r²SCAN+rVV10 run on orthorhombic Ba2MnScTe5 [#36], evaluated at temperature T = 300 K (remark: metallic, and in good metals electrons carry most of the heat; the lattice part leaves out scattering by electrons, so may be too high) finished: lattice thermal conductivity along the a axis within a single 100 nm grain = 1.3 W/mK, b-axis lattice thermal conductivity of a single 100 nm grain = 0.37 W/mK, κL ∥ c (within one 100 nm grain) = 0.60 W/mK
r²SCAN+U + SOC run on hexagonal Mg2Mo3O8 [#186], electron transport (remark: The electrons are so heavy that they may hop rather than move in bands, which the calculation assumes) finished: S (600 K, doping 1e+18 cm⁻³) = -828 uV/K, S (600 K, doping 1e+19 cm⁻³) = -629 uV/K, S (600 K, doping 1e+20 cm⁻³) = -430 uV/K, S (600 K, doping 1e+21 cm⁻³) = -229 uV/K